DFT (PBE) predicts that Ge substituting for B in KBBF (KBe2BO3F2) (space group R32) (1 in 4) has a net spin magnetic moment per cell of 1 μB.
PBEsol+D3(BJ) gives a Sb atom occupying a Se lattice site (site 1 of 2) in orthorhombic GaLiSe<sub>2</sub> (1 in 16) a net spin magnetic moment per cell of 1 μB and a largest local magnetic moment (spin contribution) of 0.626 μB.
PBEsol+D3(BJ) gives a F atom occupying an O lattice site (6-fold site) in Mg<sub>2</sub>H<sub>2</sub>O<sub>3</sub> (space group P-3m1) (1 in 12) (remark: doubtful) a net spin magnetic moment per cell of 0.124 μB and a largest local magnetic moment (spin contribution) of 0.002 μB.
r2SCAN meta-GGA gives a neutral Li-on-As antisite defect in MnLiAs (space group P4/nmm) (24-atom cell) a net spin magnetic moment per cell of 0.001 μB and a largest local magnetic moment (spin contribution) of 3.813 μB.